First-principles data

Compound, Functional, Stretched Zr-C bond length in the TS geometry (bond breaking) [Å], "Rigid-slab imaginary frequency at the first-order saddle point, given as a positive number [cm⁻¹]", Bader charge on the adsorbate in the transition state (net) [e], Change in forward activation energy on including zero-point energy [eV]
the reaction Zr(cyclo[CCHCHCHCH])(N(CH3)2)3* → Zr(N(CH3)2)3* + cyclo[CCHCHCHCH]* on Al-terminated D023-ZrAl3(110), rev-vdW-DF2, 3.38, 68, -1.83, -0.01